HfZrLiCuSn4 (Pmm2) was studied in DFT (r2SCAN), where its optical reflectivity at a wavelength of 589 nm equals 52.42 %, its index of refraction at 589 nm equals 3.465, its imaginary part of the refractive index at 589 nm equals 3.032, its index of refraction at 193 nm equals 1.153 and its imaginary part of the refractive index at 193 nm equals 2.588.
Within DFT (PBEsol), Y2Zn17 (R-3m) ((0001)-plane biaxial strain: +1.2%) is found to have an optical reflectivity at a wavelength of 589 nm of 63.14 %, an index of refraction at 589 nm of 4.274, an imaginary part of the refractive index at 589 nm of 4.309, an index of refraction at 193 nm of 0.420 and an imaginary part of the refractive index at 193 nm of 2.114.
MgPtGa (P-6m2) was studied in SCAN+rVV10, where its optical reflectivity at a wavelength of 589 nm equals 50.53 %, its index of refraction at 589 nm equals 3.116, its imaginary part of the refractive index at 589 nm equals 2.873, its index of refraction at 193 nm equals 1.226 and its imaginary part of the refractive index at 193 nm equals 1.822.
Within AM05, c-titanium disulphide is found to have an optical reflectivity at a wavelength of 589 nm of 38.33 %, an index of refraction at 589 nm of 2.284, an imaginary part of the refractive index at 589 nm of 2.007, an index of refraction at 193 nm of 1.015 and an imaginary part of the refractive index at 193 nm of 1.762. As measured, TiS2 (P-3m1) has a refractive index of 3.79 (at 589 nm, only one index listed).
Ga2Al4As3N3 (P3m1) was studied in DFT (PBEsol), where its optical reflectivity at a wavelength of 589 nm equals 26.46 %, its index of refraction at 589 nm equals 3.076, its imaginary part of the refractive index at 589 nm equals 0.341, its index of refraction at 193 nm equals 1.596 and its imaginary part of the refractive index at 193 nm equals 2.436.
Nb3TiC2N2 (P3m1) was studied in MS-B86bl, where its optical reflectivity at a wavelength of 589 nm equals 42.94 %, its index of refraction at 589 nm equals 3.698, its imaginary part of the refractive index at 589 nm equals 1.963, its index of refraction at 193 nm equals 2.299 and its imaginary part of the refractive index at 193 nm equals 2.184.
CaZn7O12 (Im-3) (at the lattice parameters of CaMn7O12) was studied in DFT (PBEsol), where its optical reflectivity at a wavelength of 589 nm equals 65.06 %, its index of refraction at 589 nm equals 0.937, its imaginary part of the refractive index at 589 nm equals 2.641, its index of refraction at 193 nm equals 1.751 and its imaginary part of the refractive index at 193 nm equals 0.363.
Within DFT (PBEsol), Cd2SeTe (Pmmn) is found to have an optical reflectivity at a wavelength of 589 nm of 39.42 %, an index of refraction at 589 nm of 4.255, an imaginary part of the refractive index at 589 nm of 0.694, an index of refraction at 193 nm of 1.136 and an imaginary part of the refractive index at 193 nm of 1.571.
PbSn2ZnTe4 (Pmm2) was studied in TASK, where its optical reflectivity at a wavelength of 589 nm equals 48.91 %, its index of refraction at 589 nm equals 3.804, its imaginary part of the refractive index at 589 nm equals 2.589, its index of refraction at 193 nm equals 1.181 and its imaginary part of the refractive index at 193 nm equals 1.553.
KNaLiAu3P2 (R3m) was studied in DFT (PBEsol) (remark: doubtful), where its optical reflectivity at a wavelength of 589 nm equals 35.10 % and its imaginary part of the refractive index at 589 nm equals 1.567.
Within DFT-LDA, Sc4Ru (R-3m) is found to have an optical reflectivity at a wavelength of 589 nm of 52.15 %, an index of refraction at 589 nm of 3.606, an imaginary part of the refractive index at 589 nm of 2.988, an index of refraction at 193 nm of 0.840 and an imaginary part of the refractive index at 193 nm of 1.884.
Within HSE06+BSE, AlHf2NbO8 (I-4m2) ((001)-plane biaxial strain: -2.4%) is found to have an optical reflectivity at a wavelength of 589 nm of 13.89 % and an index of refraction at 589 nm of 2.188.
Within hybrid DFT (HSE06), Ca3In2O6 (I4/mmm) (6 GPa) is found to have an optical reflectivity at a wavelength of 589 nm of 9.899 %, an index of refraction at 589 nm of 1.918, an imaginary part of the refractive index at 589 nm of 0.000, an index of refraction at 193 nm of 2.297 and an imaginary part of the refractive index at 193 nm of 0.339.
CaLaPt2Ni6B2 (P6/mmm) (+1% biaxial strain in the (0001) plane) was studied in DFT (r2SCAN), where its optical reflectivity at a wavelength of 589 nm equals 54.42 %, its index of refraction at 589 nm equals 3.418, its imaginary part of the refractive index at 589 nm equals 3.237, its index of refraction at 193 nm equals 1.388 and its imaginary part of the refractive index at 193 nm equals 1.790.
Within r²SCAN+rVV10, NbPt (Pm-3m) is found to have an optical reflectivity at a wavelength of 589 nm of 70.58 %, an index of refraction at 589 nm of 1.135, an imaginary part of the refractive index at 589 nm of 3.297, an index of refraction at 193 nm of 1.705 and an imaginary part of the refractive index at 193 nm of 2.558.
Within DFT (PBEsol), Cd3PbS3Se (P4/mmm) (on the lattice of Cd3HgS3Se) is found to have an optical reflectivity at a wavelength of 589 nm of 41.90 %, an index of refraction at 589 nm of 4.318, an index of refraction at 193 nm of 1.264 and an imaginary part of the refractive index at 193 nm of 1.904.